First-principles data

We ran TASK on an O vacancy with added 2 H near the interface of SiO2 on the polar faces of 4H-SiC (0.9 Å into the amorphous SiO2 from interface 1, the Si face, (0001), of 4H-SiC against SiO2) (remark: one site in one model; a metastable level in HSE06; the passivant doesn't stay bonded at the defect; the same calculation in HSE06 missed its lab check) and found that its defect level (+4/+3) above EV of 4H-SiC is 0.12 eV and its defect level (+2/+1) above EV of 4H-SiC is 1.95 eV.